First-principles data

Compound  Symmetry  Case  Theory  Remark  Result  experiment
Ru3Ni  P-6m2  +3% biaxial strain in the (0001) plane, other dimensions held  PET-OMat-S (machine-learned potential)  -  energy relative to the unstrained cell 42.19 meV/atom; mean in-plane stress, positive in tension 15.83 GPa  -
LaGdO2S  P3m1  -  PW91  -  net magnetic moment 1.40 μB per atom  -
RuIn₃  P4₂/mnm, No. 136  under uniaxial strain of +3% in the [110] direction  SevenNet-l3i5 (machine-learned potential)  -  energy relative to the unstrained cell 5.378 meV/atom; uniaxial stress, positive in tension 2.444 GPa  -
rock salt CaSe  -  -  GGA-PBEsol  -  density 3.897 g/cm³; mean distance to the nearest neighbour 2.938 Å; lattice constant a 5.876 Å; mean distance from the Ca site to its 6 nearest neighbours 2.938 Å  density = 3.806 g/cm³, a = 5.916 Å (NaCl type, 298 K)
In2Al2NAs3  Pm  -1.2% uniaxial strain along [100]  SevenNet-0 (machine-learned potential)  -  energy relative to the unstrained cell 0.323 meV/atom; uniaxial stress, positive in tension -0.398 GPa  -
AlN  -  two-dimensional crystal, +1.6% equibiaxial in-plane strain  HSE  -  electron affinity 2.25 eV  -
ZrWMo2S8  Pmm2  -1% uniaxial strain along [100]  optB88-vdW  doubtful: the average over energy may be far from the value at the Fermi level itself, and can even change the other way  density of states within about 0.4 eV of the Fermi level 0.304 states/eV per atom  -
ZnCdTe2  P-4m2  -  MACE-MPA-0 (machine-learned potential)  -  formation energy -0.48 eV per atom  -
NaLiAl₂Se₄  C222₁, No. 20  -  BLYP  doubtful: it includes the strain energy of another functional's geometry  formation energy -1.19 eV per atom  -
LiZnF₃  Cmcm, No. 63  -  GGA-PBE  -  volume 10.8 Å³ per atom  -
Ti3Ta2Cu5  P3m1  -  r²SCAN  -  lattice constant a 2.782 Å; lattice constant c 22.20 Å; density 9.184 g/cm³; mean distance to the nearest neighbour 2.644 Å  -
Nb3AsP2  Cm  Cm order with 25% unlike pairs  PBE+D2  doubtful: it includes the strain energy of another functional's geometry  energy relative to the Cm order with 42% unlike pairs -3.511 meV/atom  -
WMoS₂Se₂  -  two-dimensional crystal  GFN1-xTB (tight binding)  -  mean electron effective mass 0.53 electron masses  -
GeTaCSn  Pmm2  at 5 GPa  GGA-PBE  -  volume 19.0 Å³ per atom  -
MgCdCu2O4  P4mm  at 5 GPa  r2SCAN+rVV10  -  lattice constant a 3.849 Å; lattice constant c 6.175 Å; density 5.951 g/cm³; mean distance to the nearest neighbour 1.973 Å; shortest distance from Mg to its first shell of neighbours 1.927 Å; longest distance from Mg to its first shell of neighbours 1.927 Å  -
Sr5Mn5O14  P-3m1  -  PBE+U  -  net magnetic moment 0.71 μB per atom  -